Computed values

Compound; Method; Remark; Hole effective mass (harmonic mean over directions) [m₀]
scheelite-type BaWO4; PBEsol; doubtful; 2.849